When an N atom (in C8H21N3Ta; bonded to C and Ta) of the adsorbed product of the step N-Ta(NtBu)(NEt2)2* + NH3 → N-Ta(NtBu)(NH2)(NEt2)* + HNEt2 (earlier: Ta(NtBu)(NEt2)3 binds at N-H and loses NEt2 as HNEt2) on β-Si3N4(0001) with 6.0 NH2 and 6.0 NH per nm² (coverage 0.67 per nm²) is calculated with HSE06 ΔSCF on r2SCAN+rVV10 geometries (remark: its lab check passed, but had no case like this; the product may have lower forms), the core-level N 1s binding energy (from the vacuum level of the adsorbate-free surface, calibrated to one measured line) is 400.92 eV and the core-level N 1s binding-energy shift (relative to the substrate's own line) is 0.49 eV.